{"compound": "AgInGa4Te4Se4", "space_group": "#111", "method": "evGW0@r²SCAN", "computed band gap [eV]": 1.43}
{"compound": "La2InCd", "space_group": "#123", "method": "DFT (PBEsol)", "computed band gap [eV]": 0.00}
{"compound": "Ta2MoSe4Te2", "space_group": "#156", "system": "-3.6% uniaxial strain along [11-20]", "method": "DFT (LDA)", "computed band gap [eV]": 0.00}
{"compound": "YInS2", "space_group": "#166", "method": "WC", "computed band gap [eV]": 0.87}
{"compound": "CaMgSe2", "space_group": "#166", "method": "ωB97X", "computed band gap [eV]": 7.92}
{"compound": "zinc-blende SiGe", "space_group": "F-43m", "measured": "Si0.5Ge0.5 (alloy, amorphous): optical gap = 1.43 eV (film, hydrogenated a-Si,Ge:H, about 50 at.% Ge, magnetron sputtered, Tauc plot)", "method": "GW (G0W0 from HSE06)", "computed band gap [eV]": 1.28}
{"compound": "InGaS2Se", "space_group": "Cmc21", "system": "-0.75% uniaxial strain along [010]", "method": "evGW@r²SCAN", "computed band gap [eV]": 2.79}
{"compound": "Mn3InC", "space_group": "#221", "method": "HISS", "computed band gap [eV]": 0.00}
{"compound": "BaAgGa", "space_group": "#129", "method": "WC", "computed band gap [eV]": 0.00}
{"compound": "HgAl2Se2", "space_group": "#12", "method": "evGW@r²SCAN", "computed band gap [eV]": 2.25}
{"compound": "NbVB8", "space_group": "#12", "system": "at 6 GPa", "method": "DFT (PBEsol)", "computed band gap [eV]": 0.00}
{"compound": "Lu2O3 (lutetium oxide)", "space_group": "#60", "measured": "Lu2O3 (cubic, Ia-3): band gap = 5.8 eV", "method": "DD-r²SCANH", "computed band gap [eV]": 6.93}
{"compound": "CsRbNa2Ti2O6", "space_group": "#38", "system": "+3.6% uniaxial strain along [100], other dimensions held", "method": "hybrid DFT (HSE06)", "computed band gap [eV]": 5.18}
{"compound": "Sc2Ga3N5", "space_group": "Imm2", "method": "hybrid DFT (HSE06)", "computed band gap [eV]": 3.66}
{"compound": "ZnBiAsSe", "space_group": "#160", "system": "on the lattice of ZnInAsSe", "method": "LAK", "computed band gap [eV]": 0.45}
{"compound": "RhAl2", "space_group": "#63", "method": "DFT (LDA)", "computed band gap [eV]": 0.00}
{"compound": "Sc3TaO7", "space_group": "C2221", "method": "PBEsol0", "computed band gap [eV]": 5.84}
{"compound": "Co3Si", "space_group": "#194", "system": "+2% biaxial strain in the (10-10) plane", "measured": "unstrained Co3Si (phase not stated): band gap = 0 eV (metallic, no gap)", "method": "DFT (PBEsol)", "computed band gap [eV]": 0.00}
{"compound": "SrRu3Ga2", "space_group": "#191", "method": "DFT (r2SCAN)", "computed band gap [eV]": 0.00}
{"compound": "RhCu3", "space_group": "#25", "method": "HISS", "computed band gap [eV]": 0.00}
{"compound": "CuS (copper(II) sulfide)", "space_group": "#216", "method": "rev-vdW-DF2", "computed band gap [eV]": 0.00}
{"compound": "GeSi5C5Sn", "space_group": "P3m1", "system": "at 20 GPa", "method": "MS2", "computed band gap [eV]": 0.00}
{"compound": "MgAu2AgAl2", "space_group": "#164", "method": "AM05", "computed band gap [eV]": 0.00}
{"compound": "K2MgCdBi2", "space_group": "#115", "method": "MS2", "remark": "doubtful: the gap is so narrow that the bands may be crossed or inverted", "computed band gap [eV]": 0.07}